Calculated properties

When trigonal La2UO6 in P-3m1, #164 is calculated with r2SCAN meta-GGA, the net magnetic moment is 0.00 μB/atom.
We ran r2SCAN+rVV10 on orthorhombic Rb4Ag2PbBi in Amm2, #38 and found that its net magnetic moment is 0.12 μB/atom.
When ThIr3B2 in P6/mmm is calculated with DFT (PBEsol), the net magnetic moment is 0.00 μB/atom.
When monoclinic Na4MgCr3O12 in C2/c, #15 is calculated with r2SCAN meta-GGA, the net magnetic moment is 0.00 μB/atom.
We ran r2SCAN+rVV10 on SrCaPb in Pnma and found that its net magnetic moment is 0.00 μB/atom.
When monoclinic RbNbWO6 in P2, #3 is calculated with r2SCAN meta-GGA, the net magnetic moment is 0.00 μB/atom.
When hexagonal Th3CoBe2Al3 in P-62m, #189 is calculated with r2SCAN meta-GGA, the net magnetic moment is 0.00 μB/atom.
When orthorhombic KAlTiO4 in Pna2_1, #33 is calculated with r2SCAN meta-GGA, the net magnetic moment is 0.00 μB/atom.